First-principles data

barium magnesium cadmium germanide (BaMgCdGe2) (space group F222, #22) by PBEsol+D3 => electronic density of states near the Fermi level (within about 0.4 eV) 0.362 states/eV per atom
gadolinium titanium oxide (Gd3TiO) (space group P-4m2, #115) by PBEsol (remark: doubtful) => electronic density of states near the Fermi level (within about 0.4 eV) 1.151 states/eV per atom, polycrystalline shear modulus in the Voigt-Reuss-Hill approximation 42.89 GPa, aggregate Young's modulus Y (VRH) 108.4 GPa, C11 119.8 GPa, C12 49.41 GPa, C13 55.08 GPa
Ti-Hf-Nb-In compound Ti6Hf2NbIn3 (space group Cmmm, #65) by optB88-vdW => electronic density of states near the Fermi level (within about 0.4 eV) 1.276 states/eV per atom
Y-Ag-In compound Y3Ag2In (space group P4/mmm, #123) by r2SCAN => electronic density of states near the Fermi level (within about 0.4 eV) 0.703 states/eV per atom
Cs2KRbO4Cl2 (space group Cm, #8) by BEEF-vdW (remark: doubtful: the average over energy may be far from the value at the Fermi level itself, and can even change the other way) => electronic density of states near the Fermi level (within about 0.4 eV) 1.087 states/eV per atom
Zr3Hf2NbN6 (space group P3m1) by PBEsol => electronic density of states near the Fermi level (within about 0.4 eV) 0.338 states/eV per atom, polycrystalline shear modulus in the Voigt-Reuss-Hill approximation 159.6 GPa, aggregate Young's modulus Y (VRH) 402.9 GPa, C11 482.8 GPa, C12 162.7 GPa, C13 204.2 GPa
Sn2Cd4SeTe5 (space group P3m1, #156) by HISS (remark: doubtful) => electronic density of states near the Fermi level (within about 0.4 eV) 0.122 states/eV per atom
SrNiSiGe2 (space group Fmm2) by HSE06 => electronic density of states near the Fermi level (within about 0.4 eV) 0.272 states/eV per atom, formation energy referenced to the I4mm phases of SrNiSi3 and SrNiGe3 14.40 meV atom⁻¹